Computed values

- YbHgSn in P63mc: DFT (r2SCAN) shortest Hg–Sn bond length 2.89 Å, shortest Yb–Hg bond length 3.12 Å
- tetragonal FeBON in P4/nmm: DFT (r2SCAN) D_calc 4.83 g cm⁻³
- monoclinic CaFeP₄O₁₂ in C2/c: r2SCAN+U elastic tensor component C44 60.1 GPa, elastic tensor component C55 30.0 GPa, elastic tensor component C66 26.8 GPa, elastic tensor component C15 8.5 GPa, elastic tensor component C25 -8.9 GPa, elastic tensor component C35 -8.8 GPa
- triclinic CrNb₂Se₆ in P-1: r2SCAN+rVV10 volume per atom 22.7 A^3/atom
- rhombohedral CaZnPI in R-3m: r2SCAN+SOC VB split-off energy 0.17 eV, spin-splitting energy ΔE (VB) 0.00 meV, coefficient α of the SOC-induced valence-band spin splitting 0.00 eV Å, spin-orbit-induced spin splitting in the conduction band 0.00 meV, spin-splitting coefficient α for conduction electrons 0.00 eV Å
- Na5BaTaP4 in Cc: r2SCAN+rVV10 distance to the convex hull 21 meV per atom, cohesive energy 3.50 eV/atom, D_calc 3.27 g cm⁻³, DFT+SOC formation energy -0.732 eV/atom
- rhombohedral GaAl(BO₃)₂ in R-3: hybrid DFT (HSE06) theoretical band gap Eg 7.06 eV
- orthorhombic GeBr₂ in Cmce: r2SCAN+rVV10 electron band mass 0.40 m0
- BaPd4Sn12 in Im-3: DFT (r2SCAN) L* 85, CIELAB a* -3, b* value 1, CIE 1976 a,b chroma 3
- rhombohedral MnTi₃V₂(PO₄)₆ in R3: r2SCAN+U volume per atom 12.3 A^3/atom
- LiCrP2O7 in P21: r2SCAN+U elastic tensor component C11 164 GPa, elastic tensor component C12 46.8 GPa, elastic tensor component C13 54.5 GPa, elastic tensor component C22 134 GPa, elastic tensor component C23 59.2 GPa, elastic tensor component C33 143 GPa
- Sc4MgAgGa2 in R-3m: DFT (r2SCAN) volume per atom 19.8 A^3/atom
- Hf2AsN in R3m: DFT (r2SCAN) shortest Hf–N bond length 2.24 Å, shortest Hf–As bond length 2.68 Å
- monoclinic ZrNbNiP in P2₁/m: DFT (r2SCAN) elastic tensor component C44 129 GPa, elastic tensor component C55 92.8 GPa, elastic tensor component C66 112 GPa, elastic tensor component C15 -5.0 GPa, elastic tensor component C25 6.5 GPa, elastic tensor component C35 11.4 GPa
- rhombohedral Ba₂Pd₆SbAs in R-3m: DFT (r2SCAN) bulk modulus B 85 GPa
- rhombohedral Sc₂AlMoO₆ in R3: r2SCAN+U Sc 3d orbital occupancy per atom 1.2, Sc 3d-band center vs. VBM (occupied states) -3.97 eV, Al 3p orbital occupancy per atom 0.6, Al 3p-band center vs. VBM (occupied states) -5.08 eV, Mo 4d orbital occupancy per atom 4.1, Mo 4d-band center vs. VBM (occupied states) -2.70 eV
- tetragonal ZrV₂Mn₃ in P4/mmm: DFT (r2SCAN) (remark: may be wrong, to judge by measurements) mean atomic spin moment of vanadium including its induced spin density 2.52 μ_B
- tetragonal YNi₃Si₃ in I4/mmm: DFT (r2SCAN) bulk modulus B 163 GPa
- orthorhombic YPTe in Pnma: DFT (r2SCAN) ⟨V_Bader⟩(Y) 15.6 Å³, ⟨V_Bader⟩(P) 23.6 Å³, ⟨V_Bader⟩(Te) 35.6 Å³
- tetragonal La₂FeRh₃As₄ in P-4m2: DFT (r2SCAN) ⟨V_Bader⟩(La) 21.0 Å³, ⟨V_Bader⟩(Fe) 13.6 Å³, ⟨V_Bader⟩(Rh) 18.6 Å³, ⟨V_Bader⟩(As) 18.8 Å³
- hexagonal NaBC in P-6m2: DFT (r2SCAN) heat of formation -0.11 eV/atom
- trigonal KCaPrBr₆ in P-31c: r2SCAN+rVV10 (remark: 4f levels left out) distance to the convex hull 48 meV per atom, D_calc 3.52 g cm⁻³
- Ni2PtAl in I-4m2: DFT (r2SCAN) ε2^inter(0.5 eV) 32, ε2^inter(0.75 eV) 37, ε2^inter(1 eV) 33, ε2^inter(1.25 eV) 33, ε2^inter(1.5 eV) 30, ε2^inter(2 eV) 26
- tetragonal Sc₄ZrNi₂Bi in I4/mcm: DFT (r2SCAN) μ_0M_s 0.024 T, spin polarization at the Fermi level -20 %